Calculations on RuOS (Pmn21) (+1.6% biaxial strain in the (001) plane) with DFT (PBEsol) yield an atomic volume of 12.1 Å3/atom.
Calculations on Pt3PdSi4 (#6) (ε_biax = +2.25% in the (010) plane) with DFT (PBE) yield a DOS within ~0.2 eV of EF of 0.251 states/eV per atom, an E_strain of 8.868 meV atom⁻¹ and a direction-averaged in-plane stress σip (positive for tension) of 3.953 GPa.
Calculations on W2VN3 (#71) with MACE-MPA-0 (machine-learned potential) (remark: not the ground state) yield a formation enthalpy of -0.35 eV/atom.
Calculations on Ga4Al2PAs5 (#8) (ε_biax = -1.5% in the (100) plane) with GFN1-xTB (tight binding) yield an atomic volume of 22.5 Å3/atom.
Calculations on γ-TiAl (P4/mmm) with revTPSS yield an atomic volume of 15.9 Å3/atom.
Calculations on MgCdTe2 (#123) (-1.5% axial strain in the [001] direction) with PET-OMAD-S (machine-learned potential) yield a lowest zone-center optical phonon frequency (negative if imaginary) of 20.53 cm^-1.
With PBE+U, we obtain for NaMnFeF6 (#150) an atomic volume of 13.8 Å3/atom.
With PET-MAD-S 1.6 (machine-learned potential), we obtain for Ag2FCl (#123) an atomic volume of 18.2 Å3/atom.
Calculations on W2SeTe3 (P3m1) with MS2 yield a calculated lowest direct bandgap of 0.768 eV.
With SevenNet-0 (machine-learned potential), we obtain for ScI3O9 (#173) a bulk elastic modulus of 18 GPa.
With DFT (r2SCAN), we obtain for HfNb3 (#187) a DOS within ~0.2 eV of EF of 1.286 states/eV per atom and a Fermi velocity averaged over the Fermi surface of 3.842 10⁵ m/s.
Calculations on A15 Mo3Pt (Pm-3n) (-2.4% uniaxial strain along [111]) with MACE-MPA-0 (machine-learned potential) yield an E_strain of 4.326 meV atom⁻¹ and a σ (uniaxial, tension positive) of -3.744 GPa.